First-principles data

With DFT-r2SCAN, we obtain for CdHgSeTe (No. 160) (under biaxial strain of +3% in the (0001) plane) a lowest optical phonon at the zone centre (negative if imaginary) of 19.41 cm⁻¹.